Calculated properties

With HSE06 on r²SCAN geometries, we obtain for a Ga atom (bonded to 4 O; to 5 O without the defect; 3.08 Å from the defect) at an O vacancy holding one H (charge -1; as H on metal; the missing O was bonded to 2 In and 1 Ga; nearest metals In at 1.4 Å, In at 2.1 Å, Ga at 2.7 Å, Ga at 3.2 Å and Zn at 3.2 Å) in amorphous InGaZnO4 of low density (5.53 g/cm³) (remark: such values missed their lab check; a learned potential made the glass; it may ionize in a larger cell; metals trap two of the electrons, and in HSE06 such forms are almost never as stable as charge +1) a quadrupole coupling C_Q of ⁷¹Ga of 14.1 MHz.

With LAK on r²SCAN geometries, we obtain for a Ga atom (bonded to 4 O; 3.34 Å from the defect) at interstitial H (charge +1; as a hydroxyl; nearest metals Zn at 2.5 Å, In at 2.7 Å, Zn at 2.8 Å, Ga at 3.0 Å and Zn at 3.0 Å) in amorphous In-Ga-Zn-O (In:Ga:Zn = 1:3:2) (remark: such values missed their lab check; a learned potential made the glass) a quadrupole coupling C_Q of ⁷¹Ga of 24.7 MHz.